Calculations on the (112̄0) face of trigonal Be₄MgTe₅ in #156 with r²SCAN+rVV10 yield an ionization potential of 5.5 eV.
With r²SCAN, we obtain for the (111) surface of CrUO4 in Pbcn an ionization potential of 4.5 eV.
With r²SCAN, we obtain for the (100) face of pyrite-type ZnSe₂ an ionization potential of 5.2 eV.
With r²SCAN, we obtain for the (0001) surface of TlScS2 in P63/mmc an ionization potential of 4.3 eV.
With r²SCAN, we obtain for the (0001) surface of CaAl2As2O7 in R32 an ionization potential of 5.3 eV.
With r²SCAN+rVV10, we obtain for the (0001) face of trigonal PdLaI in #164 an ionization potential of 4.7 eV.
With r²SCAN, we obtain for the (110) face of chalcopyrite GaAgSe₂ an ionization potential of 5.9 eV.
With r²SCAN, we obtain for the (100) face of orthorhombic Li₂SiO₃ in #36 an ionization potential of 6.2 eV.